{"formula": "HgC12N6H8Br2", "sg": "P-1", "xc": "r2SCAN+rVV10", "remark": "without LO-TO splitting", "ω_max(Γ) [cm⁻¹]": 3210}
{"formula": "yttrium niobate (YNbO4)", "sg": "I41/amd", "xc": "r2SCAN", "rms atomic displacement of yttrium per Cartesian direction at 0 K [Å]": 0.037, "rms atomic displacement of niobium per Cartesian direction at 0 K [Å]": 0.034, "rms atomic displacement of oxygen per Cartesian direction at 0 K [Å]": 0.064}
{"formula": "ScTiN2", "sg": "R-3m", "xc": "r2SCAN", "maximum phonon wavenumber [cm⁻¹]": 638, "average phonon wavenumber [cm⁻¹]": 395, "ΘD from the first moment of the phonon DOS [K]": 758, "widest gap in the phonon density of states [cm⁻¹]": 40, "ZPE [meV per atom]": 73.5, "cv at 298 K [J/g·K]": 0.607}
{"formula": "ZnCoF4", "sg": "P21/c", "xc": "r2SCAN+U", "E_hull [meV per atom]": 0.0, "density [g/cm^3]": 4.77}
{"formula": "LaIr2As2", "sg": "P4/nmm", "xc": "r2SCAN", "formation energy per atom [eV atom⁻¹]": -0.89}
{"formula": "MgIn2GeN4", "sg": "I-42m", "case": "hole carriers", "xc": "HSE06+SOC", "peak relaxation-time-normalized power factor at room temperature [×10¹⁰ W/(m K² s)]": 18, "peak relaxation-time-normalized power factor at 600 K [×10¹⁰ W/(m K² s)]": 54, "peak relaxation-time-normalized power factor at 900 K [×10¹⁰ W/(m K² s)]": 83}
{"formula": "C6H12CaO14P2", "sg": "P-1", "case": "holes", "xc": "HSE06+SOC", "remark": "The holes are so heavy that they may hop rather than move in bands, which the calculation assumes", "peak relaxation-time-normalized power factor at room temperature [×10¹⁰ W/(m K² s)]": 3.6, "peak relaxation-time-normalized power factor at 600 K [×10¹⁰ W/(m K² s)]": 2.5, "peak relaxation-time-normalized power factor at 900 K [×10¹⁰ W/(m K² s)]": 1.8}
{"formula": "garnet-type Ca3Rh2Ge3O12", "xc": "r2SCAN", "dNN(Ge–O) [Å]": 1.77, "dNN(Rh–O) [Å]": 2.05, "dNN(Ca–O) [Å]": 2.39}
{"formula": "BaW2TeO9", "sg": "P21", "xc": "r2SCAN", "frequency ω of the strongest infrared-active mode [cm⁻¹]": 585, "integrated IR intensity (strongest peak) [km/mol]": 1144, "total infrared absorption intensity [km/mol]": 11572, "highest longitudinal-optic (LO) polar mode frequency [cm⁻¹]": 954}
{"formula": "AgSeO4", "sg": "C2/c", "case": "for T = 300 K", "xc": "r2SCAN", "50% thermal conductivity accumulation frequency [cm⁻¹]": 40, "90% thermal conductivity accumulation frequency [cm⁻¹]": 159}
{"formula": "wurtzite-stannite Cu2MnSiSe4", "xc": "r2SCAN", "formation energy per atom [eV atom⁻¹]": -0.51}
{"formula": "CaBi2O6", "sg": "P-31m", "case": "for T = 300 K", "xc": "r2SCAN", "lattice thermal conductivity along the a axis within a single 100 nm grain [W/mK]": 5.4, "κL ∥ b (within one 100 nm grain) [W/mK]": 5.4, "intragranular κ_lat along the c axis (grain size 100 nm) [W/mK]": 2.7}